When the ferroelectric orthorhombic zirconia (100) surface (5.3 Å film) is calculated with rigid-ion Morse (force field) (remark: doubtful: the cells may differ in a second way, such as a distortion that only some of them made, so their differences needn't come from the stated change), the surface energy σ is 2.42 J/m^2. In the lab, ZrO2 (monoclinic, P21/c) shows a mean surface energy of 2.9 J/m² (surface enthalpy, hydrated surface, averaged over facets, calorimetry on nanoparticles).